Computed values

According to r2SCAN, ZrGeO$_{4}$ (zirconium orthogermanate) (I4$_{1}$/amd, #141) has a bulk modulus B$_{0}$ of 212 GPa. Experimentally, ZrGeO4 (I41/a) has a bulk modulus of 238 GPa. According to PBEsol, a PbSbO$_{2}$I(100) slab (Cmcm, #63) (11.5 Å slab) has a specific surface energy of 0.49 J m-2. According to HSE06, ordered Ba$_{0.5}$Ca$_{1.5}$Ge (Pmc2$_{1}$, #26) has a theoretical bandgap of 0.69 eV. At the PBEsol level, Ta4NbMo5 (P4/mmm) shows a single-crystal elastic constant C33 of 409.3 GPa, a single-crystal elastic constant C44 of 70.07 GPa, an isotropic Poisson ratio (VRH) of 0.339, an aggregate compressional wave velocity V$_{P}$ of 5.230 km/s, an aggregate shear-wave velocity V$_{S}$ of 2.581 km/s and a Debye temperature Θ$_{D}$ from the average sound velocity of 340.1 K. At the HSE06 level, an In$_{3}$NiPd(10-10) slab (P-3m1, #164) (11.5 Å slab) shows a theoretical bandgap of 0.00 eV. According to PET-OMAD-S (machine-learned potential), the neutral point defect $\mathrm{V_{Zn}}$ (4-fold site) in GaZn$_{3}$Pt$_{4}$Ca$_{2}$ (P-4m2, #115) (30-atom supercell, elemental reference states) has a formation energy of 1.44 eV. According to HSE06, the neutral point defect $\mathrm{V_{S}}$ (next to 3 Ni and 1 S) in CuNi$_{3}$S$_{8}$ (R-3, #148) (24-atom supercell, elemental reference states) (remark: doubtful: it includes the strain energy of another functional's geometry) has a formation energy of -0.10 eV. At the vdW-DF2 level, the point defect $\mathrm{Sb_{As}}$ (site 1 of 3) in CuGe$_{3}$As$_{4}$ (Pmn2$_{1}$, #31) (1/16 substitution) shows a density of states N(E) averaged over approximately E$_{F}$ ± 0.4 eV of 0.298 states/eV per atom.